Formula; Space group; Case; Functional; Remark; γ_surf [J/m^2]
tetragonal Li2Ti3Pd2AuIn3; I-4m2, No. 119; (101) facet; r²SCAN; may be polar; 1.56
tetragonal Tl2MgSnTe4; I-42m, No. 121; (310) facet; r2SCAN+rVV10; -; 0.32